Q: What does transition-state theory on r2SCAN+rVV10 give for the reaction C2H3O2* + H2 → AcOH + H* at a full inhibitor layer of acetic acid (bound by AcOH + OH* → C2H3O2* + H2O; 5.7 per nm²) on wurtzite CoO(0001) with 5.7 bridging OH per nm² (a model of native cobalt oxide) (1.40 nm² cell, gas at 10 Pa) (remark: this method missed its lab check on layers' densities and losses)?
A: The −k<sub>B</sub> d ln k<sub>des</sub>/d(1/T) of the gaseous product at 250 °C is 1.44 eV, the log10 of the prefactor of desorption of the gaseous product in s⁻¹ at 250 °C is 17.4 and the log10 of the desorption rate constant of the gaseous product in s⁻¹ at 250 °C is 3.6.

Task: estimate the HSE06 ΔSCF on r2SCAN geometries result for lithium on the zinc site next to sulfur on the oxygen site in wurtzite zinc monoxide (charge -1, atom: S with 3 Zn at 2.22 to 2.23 Å and 1 Li at 2.27 Å, part of the defect) (remark: such values missed their lab check, which had only other elements).
Answer: S 2p BE shift referenced to the sulfur-on-oxygen defect with charge 0 -0.92 eV

Task: estimate the r2SCAN-D4/SMD//B3LYP-D4 result for aqueous-phase Si–C bond cleavage by H2O in Si(OH)<sub>3</sub>-CH<sub>2</sub>SiH<sub>3</sub> (SiC or SiCO cluster model) (no further explicit waters, etchant at 1 mol/L, direct path with no adduct) (remark: this method missed its lab check; the change with temperature is unreliable).
Answer: log10(k<sub>Eyring</sub>/s⁻¹) per bond at 80 °C in pure water -15.7 and log10(k<sub>Eyring</sub>/s⁻¹) per bond at 160 °C in pure water -11.4

Q: What does HSE06+D3(BJ)//r2SCAN+rVV10 give for Ir_4 cluster on β-Si<sub>3</sub>N<sub>4</sub>(10-10) with 4.5 NH<sub>2</sub> and 4.5 NH groups per nm² (unreacted with the surface) (remark: the same calculation in r2SCAN+rVV10 missed its lab check; may include a change of the surface itself; an atom lies within the surface; a lower flat form between the capping groups may have been missed; rests on an intact structure that is metastable against reacting with the surface)?
A: The energy of the heaped or upright form less the flat-lying form is -0.45 eV.

Task: estimate the RPBE//rev-vdW-DF2 result for *SiCl<sub>3</sub>CH<sub>3</sub> → *SiCl<sub>2</sub>CH<sub>3</sub> + *Cl on CoSi<sub>2</sub>(111) (Si-terminated).
Answer: E<sub>TS</sub> relative to the gas-phase reactant 1.61 eV

Q: What does DD-r2SCAN give for a native silicon interstitial in zincblende Si<sub>0.5</sub>Ge<sub>0.5</sub> (No. 216) (an ordered alloy, net spin 1 μB at charge +1 and 0 μB at charge 0) (remark: one charge is never the lowest (negative U))?
A: The (+1/0) thermodynamic transition level above the valence band edge is 0.14 eV and the donor ionization energy (+1/0) is 0.96 eV.

Task: estimate the optB88-vdW//rev-vdW-DF2 result for surface-bound CO on the mixed Co/Si-terminated (100) plane of CoSi (1.17 nm² cell) (remark: not checked against measurements; a forced packing, past saturation).
Answer: adsorption energy per adsorbate averaged over the adlayer, 13.7 per square nanometre, negative if bound -0.82 eV and adsorption energy per adsorbate averaged over the adlayer, 15.4 per square nanometre, negative if bound -0.54 eV

Task: estimate the r2SCAN+rVV10 result for MoCl5 adsorbed on a full inhibitor layer of ethanethiol (bound by EtSH → C2H5S* + ½ H2; 5.9 per nm²), less one molecule per cell, on bare molybdenum(110) (1.54 nm² cell) (remark: not checked against measurements; the inhibitors move aside, over an unknown barrier).
Answer: molecular E<sub>ads</sub>, negative for exothermic adsorption -3.95 eV

Task: estimate the HSE06 result for a vacancy of O next to a vacancy of O in monoclinic HfO2 (P21/c) (charge -1, spin 1/2, on the O site with 4 Hf at a mean 2.20 Å and the O site with 4 Hf at a mean 2.20 Å, about Ci symmetry, nucleus: O with 3 Hf at 2.03 to 2.11 Å, 3.6 Å from the atom with the most spin, mean of 2 alike).
Answer: a<sub>iso</sub>(¹⁷O) -5.31 MHz, uniaxial hyperfine constant b of the oxygen-17 nucleus (A∥ = a + 2b) -1.87 MHz, ¹⁷O quadrupole coupling constant 0.84 MHz, η<sub>EFG</sub> 0.60, atomic spin population (Voronoi partitioning) 0.033 electrons and s contribution to the site's PAW-sphere spin magnetisation 0.001 electrons

Q: What does r2SCAN on r2SCAN+rVV10 geometries give for bulk body-centred tetragonal (P42/mnm) AlN (remark: not checked against measurements)?
A: The ΔE vs. bulk WZ (P63mc) is 63.7 meV per cation.

Q: What does ωB97M-V/C-PCM//B3LYP-D4 with no outer waters give for the reaction [VOF<sub>2</sub>(OH)(H<sub>2</sub>O)<sub>2</sub>] + HF ⇌ [VOF<sub>3</sub>(H<sub>2</sub>O)<sub>2</sub>] + H<sub>2</sub>O in aqueous solution (remark: not checked against measurements, and ωB97M-V/SMD's mean absolute error on binding constants is 8.1 log units)?
A: The log10(K<sub>eq</sub>) at T = 25 °C is 3.6.

Task: estimate the r²SCAN result for Ag substitution for Si at the (110) TB in MnP-type NiSi (most stable site, one solute atom per 0.68 nm²).
Answer: smallest Ag-Si spacing around the Ag solute 2.48 Å, smallest Ag-Ni spacing around the Ag solute 2.51 Å, Bader partial charge of the Ag impurity atom -0.14 e and silver solute atomic volume from Voronoi analysis 13.4 Å3